Computed values

Compound	System	Functional	Remark	Energy of the segregated solute minus that of the solute on a substitutional site in bulk TiSi2 [eV]
Mg on the Si site at the (113) twin boundary in C54 TiSi2	substituting for Si 0.5 Å from the boundary plane, one solute atom per 0.72 nm², with a the shortest axis and c the longest	r2SCAN	not checked against measurements	-0.62